Computed values

Q: What does r2SCAN give for Ni6Pt5 (P1)?
A: The formation energy is -0.09 eV/atom.

Task: estimate the HSE06 result for Pb7Ni8GaI8O48 (P1).
Answer: formation energy -0.69 eV/atom

Task: estimate the r2SCAN+rVV10 result for BiSb3S6 (Pmc21).
Answer: formation energy -0.35 eV/atom

Task: estimate the HSE06+D3 result for CsNdCdTe3 (Cmcm).
Answer: formation energy -1.28 eV/atom